Calculated properties

[PBEsol on HSE06 geometries] hexagonal La2O3, substitutional Si impurity at the La site complexed with a substitutional Ge impurity at the La site (Si(La)–Ge(La)), charge -1, spin 1/2, about C1 symmetry, nucleus: La with 7 O at 2.36 to 2.80 Å, 3.41 Å from the atom with the most spin (remark: this charge is never the stable one): spin density integrated over the atom's Voronoi cell = 0.036 electrons
[DD-PBE0 on HSE06 geometries] sinoite (Si2N2O), substitutional C impurity at the N site complexed with a substitutional C impurity at the N site (C(N)–C(N)), charge -1, spin 1/2, about C1 symmetry, nucleus: Si with 1 O at 1.64 Å, 2 N at 1.72 to 1.73 Å and 1 C at 1.79 Å, 1.79 Å from the atom with the most spin: spin density integrated over the atom's Voronoi cell = 0.020 electrons
[DD-PBE0 on HSE06 geometries] Ga1 N1, substitutional Ge impurity at the Ga site complexed with a substitutional Fe impurity at the Ga site (Ge(Ga)–Fe(Ga)), charge +1, spin 5/2, about Cs symmetry, nucleus: Ga with 4 N at 1.94 to 1.95 Å, 3.18 Å from the atom with the most spin, mean of 2 alike: spin density integrated over the atom's Voronoi cell = 0.010 electrons
[r²SCAN on HSE06 geometries] rutile TiO2, substitutional Ru impurity at the Ti site (Ru(Ti)), charge +1, spin 3/2, about D2h symmetry, nucleus: Ti with 6 O at 1.93 to 2.02 Å, 3.59 Å from the atom with the most spin, mean of 4 alike: spin density integrated over the atom's Voronoi cell = 0.008 electrons
[PBEsol on HSE06 geometries] zinc-blende SiGe, O interstitial defect complexed with a substitutional P impurity at the Ge site (O(i)–P(Ge)), an ordered alloy, charge 0, spin 1/2, about Cs symmetry, nucleus: Si with 4 Ge at 2.40 to 2.41 Å, 5.94 Å from the atom with the most spin, mean of 2 alike (remark: this charge is never the stable one; probably depends on the cell's size; sensitive to the k-mesh): spin density integrated over the atom's Voronoi cell = 0.014 electrons
[HSE06] monoclinic HfO2, substitutional Se impurity at the O site (Se(O)), charge +3, spin 1/2, on the O site with 3 Hf at a mean 2.08 Å, about C1 symmetry, nucleus: Se with 2 O at 1.93 to 1.98 Å and 3 Hf at 2.55 to 2.83 Å, part of the defect and with the most spin (remark: this charge is never the stable one): spin density integrated over the atom's Voronoi cell = 0.469 electrons, l = 0 projected spin population in the atom's PAW sphere = 0.041 electrons, p-orbital spin population in the atom's PAW sphere = 0.297 electrons, d-orbital spin population in the atom's PAW sphere = 0.012 electrons
[DD-PBE0 on HSE06 geometries] 3C-SiC [F-43m], Al on Si's site next to Al on Si's site, 3C polytype, charge -1, spin 1/2, about C2v symmetry, nucleus: Si with 4 C at 1.87 to 1.90 Å, 4.78 Å from the atom with the most spin, mean of 2 alike: spin density integrated over the atom's Voronoi cell = 0.008 electrons
[DD-PBE0 on HSE06 geometries] HfSiO4 [I41/amd], P on Si's site next to P on Si's site, charge -1, spin 1/2, about C1 symmetry, nucleus: Hf with 8 O at 2.11 to 2.34 Å, 3.78 Å from the atom with the most spin (remark: this charge is never the stable one): spin density integrated over the atom's Voronoi cell = 0.017 electrons